Calculated properties

ZnGaInO4 (R3m) by TASK => calculated Eg^dir 2.655 eV; vs observed: ZnGaInO4 (R-3m): band gap 3.5 eV (single crystal)
Hg4CdS3Te2 (Cm) by PBEsol => mean atomic volume 28.6 Å3/atom
TiInF5 (Imm2) by SevenNet-0 (machine-learned potential) => E_f -2.90 eV/atom
SrGe2Br6 (C2/m) by SOGGA => calculated energy band gap 2.37 eV
Al5Cu (P-3m1) by r2SCAN+SOC => near-Fermi-level density of states (DOS, window half-width ≈ 0.2 eV) 0.389 states/eV per atom
ordered In0.25Ga0.75N (P-43m), under uniaxial strain of +2% in the [110] direction, other dimensions fixed by SevenNet-0 (machine-learned potential) => energy relative to the unstrained structure 4.293 meV atom⁻¹, uniaxial stress σ (positive in tension) 5.302 GPa
argyrodite Li6PO5Cl by SOGGA => static relative permittivity 41.9
PdRb2F5 (P4/mmm), at 7.5 GPa by r²SCAN => near-Fermi-level density of states (DOS, window half-width ≈ 0.2 eV) 0.063 states/eV per atom